{"compound": "bare TiN(100)", "system": "trimethylgallium adsorbed on a full inhibitor layer of aniline (bound by aniline → C6H6N* + ½ H2; 4.5 per nm²), 1.78 nm² cell, gas at 10 Pa", "method": "transition-state theory on rev-vdW-DF2//r2SCAN+rVV10", "remark": "not checked against measurements; with estimated vibrations", "base-10 logarithm of the equilibrium fractional coverage of the intact adsorbate at 250 °C, without reactions": -9.2}
{"compound": "H-terminated 4H-SiC(0001) (one H per surface Si atom)", "system": "(cyclopentadienyl)tris(dimethylamido)hafnium adsorbed, 0.98 nm² cell, gas at 10 Pa", "method": "transition-state theory on rev-vdW-DF2//r2SCAN+rVV10", "remark": "not checked against measurements; on the hexagonally stacked one of this polytype's two terraces", "base-10 logarithm of the equilibrium fractional coverage of the intact adsorbate at 250 °C, without reactions": -10.1}
{"compound": "amorphous Al2O3 surface with an OH density of 7.2 nm⁻²", "system": "WOCl4 adsorbed on a full inhibitor layer of aniline (bound by aniline + OH* → C6H6N* + H2O; 4.5 per nm²), 1.11 nm² cell, gas at 10 Pa", "method": "transition-state theory on HSE06-D3(BJ)//r2SCAN+rVV10", "remark": "not checked against measurements; its electronic state is in doubt; one patch of a glass that a learned potential made; the slab has a lower form; with estimated vibrations", "base-10 logarithm of the equilibrium fractional coverage of the intact adsorbate at 400 °C, without reactions": -9.7}
{"compound": "amorphous SiO2 with a methylated surface, used as a model of SiOCH, having 2.8 Si-CH3 and 1.4 OH per square nanometer", "system": "dimethylamine adsorbed on a full inhibitor layer of (dimethylamino)trimethylsilane (bound by SiMe3(NMe2) + H* → SiC3H9* + C2H7N; 0.7 per nm²), 1.45 nm² cell, gas at 10 Pa", "method": "transition-state theory on HSE06-D3(BJ)//r2SCAN+rVV10", "remark": "r2SCAN+rVV10 missed its lab check on layers' densities and losses; one patch of a glass that a learned potential made; the slab may have a lower form", "base-10 logarithm of the equilibrium fractional coverage of the intact adsorbate at 250 °C, without reactions": -8.4}
{"compound": "amorphous HfO2 surface with an OH density of 6.7 nm⁻²", "system": "methoxo(methyl)bis(methylcyclopentadienyl)hafnium adsorbed on a full inhibitor layer of ethanol (bound by EtOH + OH* → C2H5O* + H2O; 5.9 per nm²), less one molecule per cell,, 1.19 nm² cell, gas at 10 Pa", "method": "transition-state theory on ωB97M-V//r2SCAN+rVV10", "remark": "not checked against measurements; one patch of a glass that a learned potential made; with estimated vibrations", "base-10 logarithm of the equilibrium fractional coverage of the intact adsorbate at 250 °C, without reactions": -5.1}
{"compound": "amorphous Ta2O5 surface with an OH density of 4.7 nm⁻² and chemisorbed O-Mo(PhEt)(PhEt·H)* formed when Mo(PhEt)2 reacts at O-H* with H transferred to one ethylbenzene ligand", "system": "H2 adsorbed, 1.27 nm² cell, gas at 10 Pa", "method": "transition-state theory on optB88-vdW//r2SCAN+rVV10", "remark": "not checked against measurements; includes a rearrangement of the surface; one patch of a glass that a learned potential made; the precursor's own reaction is doubtful; the slab has a lower form", "base-10 logarithm of the equilibrium fractional coverage of the intact adsorbate at 250 °C, without reactions": -6.3}
{"compound": "pristine W(110)", "system": "WOCl4 adsorbed on a full inhibitor layer of (dimethylamino)trimethylsilane (bound by SiMe3(NMe2) → SiC5H14N* + ½ H2; 2.0 per nm²), less one molecule per cell,, 1.48 nm² cell, gas at 10 Pa", "method": "transition-state theory on rev-vdW-DF2//r2SCAN+rVV10", "remark": "not checked against measurements; with estimated vibrations", "base-10 logarithm of the equilibrium fractional coverage of the intact adsorbate at 400 °C, without reactions": 0.0}
{"compound": "bare NiAl(110)", "system": "MoCl5 adsorbed on a full inhibitor layer of butanethiol (bound by BuSH → C4H9S* + ½ H2; 6.5 per nm²), less one molecule per cell,, 0.92 nm² cell, gas at 10 Pa", "method": "transition-state theory on rev-vdW-DF2//r2SCAN+rVV10", "remark": "not checked against measurements; each molecule is taken to wait as the bound ion; the adsorbed precursor is ionized, so this holds only at about one per cell; the reference layer relaxed to a lower form; with estimated vibrations", "base-10 logarithm of the equilibrium fractional coverage of the intact adsorbate at 400 °C, without reactions": -3.9}
{"compound": "bare Mo(110)", "system": "H2 adsorbed on a full inhibitor layer of C6H6 (bound by C6H6 → C6H5* + ½ H2; 2.6 per nm²), 1.54 nm² cell, gas at 10 Pa", "method": "transition-state theory on r2SCAN+rVV10", "remark": "this method missed its lab check on layers' densities and losses", "base-10 logarithm of the equilibrium fractional coverage of the intact adsorbate at 250 °C, without reactions": -8.0}
{"compound": "pristine Cu(111)", "system": "hydridodimethylaluminium adsorbed on a full inhibitor layer of butanethiol (bound by BuSH → C4H9S* + ½ H2; 6.1 per nm²), less one molecule per cell,, 1.48 nm² cell, gas at 10 Pa", "method": "transition-state theory on rev-vdW-DF2//r2SCAN+rVV10", "remark": "not checked against measurements; with estimated vibrations", "base-10 logarithm of the equilibrium fractional coverage of the intact adsorbate at 250 °C, without reactions": -0.3}
{"compound": "wurtzite-structure (B4) CoO(0001) with 5.7 bridging OH per nm², standing in for the native oxide of cobalt", "system": "bis(ethylcyclopentadienyl)ruthenium adsorbed on a full inhibitor layer of butylphosphonic acid (bound by BuPO3H2 → PC4H10O3* + H*; 2.8 per nm²), 1.40 nm² cell, gas at 10 Pa", "method": "transition-state theory on rev-vdW-DF2//r2SCAN+rVV10", "remark": "not checked against measurements; this method nearly closes the oxide's gap; with estimated vibrations", "base-10 logarithm of the equilibrium fractional coverage of the intact adsorbate at 250 °C, without reactions": -6.8}
{"compound": "pristine Ru(0001)", "system": "bis(ethylcyclopentadienyl)ruthenium adsorbed on a full inhibitor layer of benzenethiol (bound by PhSH → C6H5S* + ½ H2; 1.9 per nm²), 1.57 nm² cell, gas at 10 Pa", "method": "transition-state theory on r2SCAN+rVV10", "remark": "not checked against measurements; with estimated vibrations", "base-10 logarithm of the equilibrium fractional coverage of the intact adsorbate at 250 °C, without reactions": -7.4}
{"compound": "amorphous InGaZnO4 surface with an OH density of 6.9 nm⁻²", "system": "methoxo(methyl)bis(methylcyclopentadienyl)hafnium adsorbed, 1.16 nm² cell, gas at 10 Pa", "method": "transition-state theory on optB88-vdW//r2SCAN+rVV10", "remark": "not checked against measurements; one patch of a glass that a learned potential made; the slab has a lower form", "base-10 logarithm of the equilibrium fractional coverage of the intact adsorbate at 250 °C, without reactions": -2.7}
{"compound": "amorphous Si3N4 with 4.3 NH2 and 4.3 NH per nm²", "system": "HfCl4 adsorbed on a full inhibitor layer of (3-aminopropyl)triethoxysilane (bound by APTES → SiC9H22NO3* + H*; 1.7 per nm²), less one molecule per cell,, 1.16 nm² cell, gas at 10 Pa", "method": "transition-state theory on HSE06-D3(BJ)//r2SCAN+rVV10", "remark": "not checked against measurements; one patch of a glass that a learned potential made; the slab has a lower form; with estimated vibrations", "base-10 logarithm of the equilibrium fractional coverage of the intact adsorbate at 250 °C, without reactions": 0.0}
{"compound": "model native oxide of Mo: a-MoO3, 4.1 OH nm⁻²", "system": "tricarbonyl(trimethylenemethane)ruthenium adsorbed on a full inhibitor layer of pyridine (bound by pyridine → C5H4N* + H*; 2.0 per nm²), less one molecule per cell,, 1.46 nm² cell, gas at 10 Pa", "method": "transition-state theory on optB88-vdW//r2SCAN+rVV10", "remark": "not checked against measurements; one patch of a glass that a learned potential made; with estimated vibrations", "base-10 logarithm of the equilibrium fractional coverage of the intact adsorbate at 250 °C, without reactions": -5.6}
{"compound": "Si(100)-(2×1), with one NH2 and one H on each dimer, and every NH2 on the same side of the row", "system": "bis(cyclopentadienyl)ruthenium adsorbed, 1.18 nm² cell, gas at 10 Pa", "method": "transition-state theory on optB88-vdW//r2SCAN+rVV10", "remark": "not checked against measurements", "base-10 logarithm of the equilibrium fractional coverage of the intact adsorbate at 250 °C, without reactions": -5.9}
{"compound": "amorphous WO3 with 4.1 × 10¹⁴ OH/cm² (model of W native oxide)", "system": "MoCl5 adsorbed on a full inhibitor layer of acetic acid (bound by AcOH + OH* → C2H3O2* + H2O; 3.4 per nm²), less one molecule per cell,, 1.46 nm² cell, gas at 10 Pa", "method": "transition-state theory on r2SCAN+rVV10", "remark": "not checked against measurements; one patch of a glass that a learned potential made; with estimated vibrations", "base-10 logarithm of the equilibrium fractional coverage of the intact adsorbate at 400 °C, without reactions": -5.7}
{"compound": "pristine Co(0001)", "system": "bis(cyclopentadienyl)dimethylhafnium adsorbed, 0.84 nm² cell, gas at 10 Pa", "method": "transition-state theory on optB88-vdW//r2SCAN+rVV10", "remark": "not checked against measurements", "base-10 logarithm of the equilibrium fractional coverage of the intact adsorbate at 250 °C, without reactions": -4.7}